{"formula": "orthorhombic YZn4", "sg": "Cmcm", "xc": "r²SCAN", "width of hyperbolic range [eV]": 0.00, "mean interband ε2 from 800 to 2500 nm": 48}
{"formula": "orthorhombic YO", "sg": "Pmmn", "xc": "r²SCAN", "calculated band gap [eV]": 0.3}
{"formula": "orthorhombic Au2GaAl6", "sg": "Immm", "xc": "r²SCAN", "plasma frequency [eV]": 4.82, "rms Fermi velocity [×10⁵ m/s]": 9.47, "resistivity times mean free path [×10⁻¹⁶ Ω m²]": 21.9, "lowest plasma frequency [eV]": 4.70, "highest plasma frequency [eV]": 5.03, "resistivity times mean free path along best axis [×10⁻¹⁶ Ω m²]": 20.6}
{"formula": "Zr4Mo2Sn3C3", "sg": "C2/c", "xc": "r²SCAN", "states at Fermi level with spin-orbit coupling [per eV per atom]": 0.52}
{"formula": "trigonal KLiPdF6", "sg": "P312", "xc": "r²SCAN", "mean Bader basin volume (K) [Å³]": 20.1, "mean Bader basin volume (Li) [Å³]": 3.0, "mean Bader basin volume (Pd) [Å³]": 10.4, "mean Bader basin volume (F) [Å³]": 15.5}
{"formula": "monoclinic Ca2ScUS6", "sg": "P21/c", "xc": "r2SCAN shifted to the HSE06 gap", "refractive index at long wavelengths": 2.49, "electronic permittivity": 6.18, "refractive index at 589 nm": 2.67, "birefringence at long wavelengths": 0.038, "birefringence at 589 nm": 0.058, "onset of direct absorption at 1 per μm [eV]": 3.02}
{"formula": "Ta2NbFe9", "sg": "R-3m", "xc": "r²SCAN", "sizes of spin moments (with spin-orbit coupling, Ta) [μB]": 0.51, "sizes of spin moments (with spin-orbit coupling, Nb) [μB]": 0.76, "net spin moment (with spin-orbit coupling) [μB per formula unit]": 17.74}
{"formula": "orthorhombic Sc5RhPt2", "sg": "Pbam", "xc": "r²SCAN", "colour CIELAB (L*)": 73, "colour CIELAB (a*)": 5, "colour CIELAB (b*)": 6, "colour CIELAB (C*)": 8}
{"formula": "Fe3CuSb8", "sg": "P2/m", "xc": "r²SCAN", "net magnetic moment [μB/atom]": 0.0}
{"formula": "tetragonal Ca2AgAu7", "sg": "P-4m2", "xc": "r²SCAN", "absorption of a small sphere in water (400 to 700 nm) [μm²/μm³]": 27, "absorption of a small sphere in water (700 to 1350 nm) [μm²/μm³]": 6.2}
{"formula": "monoclinic Rb2U2O7", "sg": "P21/c", "xc": "r²SCAN", "field gradient Vzz (Rb) [×10²¹ V/m²]": -3.73, "field gradient's asymmetry (Rb)": 0.55, "quadrupole coupling size (Rb) [MHz]": 12.0, "highest NQR line (Rb) [MHz]": 6.31, "field gradient Vzz (U) [×10²¹ V/m²]": -63.2, "field gradient's asymmetry (U)": 0.66}
{"formula": "orthorhombic Fe2Ni8B", "sg": "Immm", "xc": "r²SCAN", "net magnetic moment [μB/atom]": 0.9}
{"formula": "orthorhombic V2RuB2", "sg": "Cmmm", "xc": "r²SCAN", "states at the Fermi level per eV per atom of its element (V 3d)": 1.08, "states at the Fermi level per eV per atom of its element (Ru 4d)": 0.69, "states at the Fermi level per eV per atom of its element (B 2p)": 0.069}
{"formula": "orthorhombic K2CrF5", "sg": "Pnma", "xc": "r2SCAN+U", "energy above hull [meV/atom]": 0.0, "density [g/cm³]": 3.18}
{"formula": "orthorhombic ordered Ba0.25Sr0.5Ca0.25", "sg": "Pmm2", "xc": "r²SCAN", "elastic constant (C44) [GPa]": 11.7, "elastic constant (C55) [GPa]": 3.0, "elastic constant (C66) [GPa]": 13.4}
{"formula": "tetragonal KBa2CoO4", "sg": "I4/mmm", "xc": "r2SCAN+U", "net magnetic moment [μB/atom]": 0.0}
{"formula": "rhombohedral MnTi3S6", "sg": "R-3", "xc": "HSE06", "calculated least direct gap [eV]": 0.67}
{"formula": "SrCuCr2O8", "sg": "P-1", "xc": "r2SCAN+U", "volume [Å³/atom]": 12}
{"formula": "monoclinic YFeAl11", "sg": "C2/m", "xc": "r²SCAN", "remark": "metallic, and in good metals electrons carry most of the heat", "bulk over shear modulus": 1.91, "longitudinal sound speed [km/s]": 6.69, "transverse sound speed [km/s]": 3.71, "mean sound speed [km/s]": 4.14, "Debye temperature [K]": 485, "minimum lattice thermal conductivity [W/(m K)]": 1.2}
{"formula": "tetragonal Ag4AuZn4", "sg": "I4/mmm", "xc": "r²SCAN", "states at Fermi level with spin-orbit coupling [per eV per atom]": 0.24}
{"formula": "tetragonal LaRu2GeAs", "sg": "I4mm", "xc": "r²SCAN", "permittivity at 633 nm (ε1)": 10, "permittivity at 633 nm (ε2)": 15}
{"formula": "Ti2Ta4W3", "sg": "P-3m1", "xc": "r²SCAN", "elastic constant (C11) [GPa]": 306, "elastic constant (C12) [GPa]": 172, "elastic constant (C13) [GPa]": 169, "elastic constant (C33) [GPa]": 272, "elastic constant (C44) [GPa]": 72.1, "elastic constant (C14) [GPa]": -2.0}
{"formula": "orthorhombic IrPd2Zn8", "sg": "Immm", "xc": "r²SCAN", "absorption of a small sphere in water (400 to 700 nm) [μm²/μm³]": 19, "absorption of a small sphere in water (700 to 1350 nm) [μm²/μm³]": 5.2}
{"formula": "rhombohedral K3MnRh3S8", "sg": "R-3m", "xc": "r²SCAN", "hole mass (in the ab plane) [m_e]": 3.7, "hole mass (along c) [m_e]": 3.2}
{"formula": "LaCuAu4Al2", "sg": "R-3m", "xc": "r²SCAN", "interband ε2 (0.5 eV)": 71, "interband ε2 (0.75 eV)": 57, "interband ε2 (1 eV)": 43, "interband ε2 (1.25 eV)": 31, "interband ε2 (1.5 eV)": 27, "interband ε2 (2 eV)": 19}
{"formula": "cubic Sc2SnSe4", "sg": "Fd-3m", "xc": "r2SCAN + SOC", "valence spin splitting [meV]": 0.00, "valence spin splitting coefficient α [eV Å]": 0.00, "conduction spin splitting [meV]": 0.00, "conduction spin splitting coefficient α [eV Å]": 0.00}
{"formula": "orthorhombic TiPd8Sb2", "sg": "Immm", "xc": "r²SCAN", "states at the Fermi level per eV per atom of its element (Ti 3d)": 0.58, "states at the Fermi level per eV per atom of its element (Pd 4d)": 0.18, "states at the Fermi level per eV per atom of its element (Sb 5s)": 0.042, "states at the Fermi level per eV per atom of its element (Sb 5p)": 0.38}
{"formula": "orthorhombic KGd2AgS4", "sg": "Cmcm", "xc": "r²SCAN", "largest spin moment within a sphere [μB]": 6.96, "best other order less best altermagnet [meV per magnetic atom]": -3.1}
{"formula": "orthorhombic Sr2IrO5", "sg": "Pnma", "xc": "r²SCAN", "mean Bader charge (Sr) [e]": 1.64, "mean Bader charge (Ir) [e]": 2.25, "mean Bader charge (O) [e]": -1.11}
{"formula": "tetragonal La2Pt4AlGe3", "sg": "P-4m2", "xc": "r²SCAN", "permittivity at 633 nm (ε1)": -1.4, "permittivity at 633 nm (ε2)": 11}
{"formula": "MgCu2As2", "sg": "I4/mmm", "xc": "r²SCAN", "absorption of a small sphere in water (400 to 700 nm) [μm²/μm³]": 16, "absorption of a small sphere in water (700 to 1350 nm) [μm²/μm³]": 7.8}
{"formula": "orthorhombic DyRhGe", "sg": "Pnma", "xc": "r²SCAN", "shear modulus [GPa]": 59.2, "Young's modulus [GPa]": 154, "Poisson ratio": 0.30, "density [g/cm³]": 10.1, "hydrostatic bulk modulus [GPa]": 129, "universal anisotropy index": 0.39}